Calculations on the band of the Si-O stretch of OH bonded to Si (mixed with the motion of the slab's own bonds; the higher in wavenumber of 2 such; 2 modes per cell) at the reacting site after the step O-SiMe3* + HfCl4 → O-HfCl3* + SiMe3Cl (earlier: SiMe3(NMe2) binds at O-H and loses NMe2 as HNMe2) on hydroxylated α-cristobalite SiO2(101) (single silanols, 4.9 OH/nm²) (1.6 nm² cell) with rev-vdW-DF2 (remark: not checked against measurements; the product may have lower forms) yield an IR band intensity per simulation cell (electric field along the surface normal) of 2.7 km/mol.
Calculations on the band of the Si-H stretch of SiH bonded to Ge and two Si (one mode per cell) at the reacting site after the step B2H6(g) → BH3* + BH3(g) (at two bonded surface atoms (bare Ge and bare Ge)) on H/Si(110) (H-capped everywhere but the reacting site) (1.3 nm² cell) with DFT (PBEsol) (remark: not checked against measurements; the product may have lower forms; rough, from few k-points) yield an in-plane infrared intensity Ix + Iy per cell of 62 km/mol.